Simulation summary

Mo in Im-3m, No. 229, ordered alloy with aluminum at a site fraction x = 1/16 on the molybdenum sublattice, neutral Mo15Al cell of symmetry Pm-3m, in tension along [100], other stresses relaxed by RPBE => true tensile stress σ at ε = 1% 3.10 GPa, true tensile stress σ at ε = 2.5% 7.41 GPa, true tensile stress σ at ε = 5% 13.7 GPa, true tensile stress σ at ε = 7.5% 18.6 GPa, true tensile stress σ at ε = 10% 22.1 GPa, true tensile stress σ at ε = 12.5% 23.5 GPa
Cu in Fm-3m, No. 225, in tension along [211], other stresses relaxed by DFT (PBEsol) (remark: past the first instability in r2SCAN) => true tensile stress σ at ε = 25% 14.6 GPa